Calculated properties

MnCrVS3 [P6322, No. 182] / r2SCAN+rVV10 / net magnetic moment: 0.2 μB per atom
Y2PtP2S [Cm] / r2SCAN+rVV10 / net magnetic moment: 0.0 μB per atom
LiMgCr6GaC3 [P312, No. 149] / r2SCAN meta-GGA / net magnetic moment: 0.0 μB per atom
AlTi4Mo16Se12S20 [P-43m, No. 215] / r2SCAN meta-GGA (remark: the magnetic order is undecided) / net magnetic moment: 0.1 μB per atom
NaV4O8 [Cm, No. 8] / r2SCAN+U / net magnetic moment: 0.4 μB per atom
Zr7B3 [Cmcm, No. 63] / r2SCAN meta-GGA (remark: the magnetic order is undecided) / net magnetic moment: 0.1 μB per atom
Bi2MnSnS6 [R3, No. 146] / r2SCAN+rVV10 / net magnetic moment: 0.0 μB per atom
Mg2Ga2PN5 [P21, No. 4] / r2SCAN+rVV10 / net magnetic moment: 0.0 μB per atom
Au2MoS4 [P-1, No. 2] / r2SCAN+rVV10 / net magnetic moment: 0.0 μB per atom
Sc2WN4 [Imma, No. 74] / r2SCAN meta-GGA / net magnetic moment: 0.0 μB per atom
PdSi3 [P31m, No. 157] / r2SCAN meta-GGA / net magnetic moment: 0.0 μB per atom
Ti2GeO2 [Pmmn, No. 59] / DFT (PBEsol) / net magnetic moment: 0.0 μB per atom